DFT results

Task: estimate the RPBE result for diffusion of N in bulk bcc Mo (remark: the same calculation in r2SCAN missed its lab check).
Answer: migration barrier of the interstitial N 0.68 eV